Computed values

Calculations on PdNi2Sn4 (R-3m) with GAM yield a calculated VBM–CBM gap of 0.0 eV.
With r2SCAN+SOC, we obtain for Hf₄Ta₄Te₃Se (I4mm) a calculated VBM–CBM gap of 0.0 eV.